{"compound": "AlN", "system": "Be_Al–Zr_Al complex, charge +1, spin 1/2, about C1 symmetry, nucleus: Al with 4 N at 1.87 to 1.90 Å, 1.89 Å from the atom with the most spin, the higher in isotropic coupling's size of 2 such", "method": "HSE06", "remark": "the isotropic part lacks core polarization", "isotropic ²⁷Al hyperfine coupling a [MHz]": -27.8, "axial ²⁷Al hyperfine coupling b (A∥ = a + 2b) [MHz]": 1.08}
{"compound": "alpha-Al2O3", "space_group": "R-3c", "system": "Ge on Al's site next to Hf on Al's site, charge -1, spin 1/2, about C3 symmetry, nucleus: Al with 6 O at 1.86 to 1.99 Å, 3.33 Å from the atom with the most spin", "method": "PBEsol on HSE06 geometries", "remark": "the isotropic part lacks core polarization", "isotropic ²⁷Al hyperfine coupling a [MHz]": -0.58, "axial ²⁷Al hyperfine coupling b (A∥ = a + 2b) [MHz]": 1.05}
{"compound": "hexagonal La2O3", "space_group": "P-3m1", "system": "Al on La's site next to interstitial O, charge +1, spin 1/2, about C1 symmetry, nucleus: Al with 4 O at 1.80 to 1.84 Å, part of the defect, 2.33 Å from the atom with the most spin", "method": "HSE06", "remark": "the isotropic part lacks core polarization", "isotropic ²⁷Al hyperfine coupling a [MHz]": -10.8, "axial ²⁷Al hyperfine coupling b (A∥ = a + 2b) [MHz]": 0.50}
{"compound": "HfZrO4", "space_group": "Pc", "system": "Al on Hf's site next to Sc on Hf's site, polar orthorhombic phase, Hf and Zr in alternate (001) planes, charge -1, spin 1/2, about C1 symmetry, nucleus: Al with 6 O at 1.91 to 2.01 Å, part of the defect, 1.91 Å from the atom with the most spin", "method": "DD-PBE0 on HSE06 geometries", "remark": "this charge is never the stable one; the isotropic part lacks core polarization", "isotropic ²⁷Al hyperfine coupling a [MHz]": -29.2, "axial ²⁷Al hyperfine coupling b (A∥ = a + 2b) [MHz]": 1.06}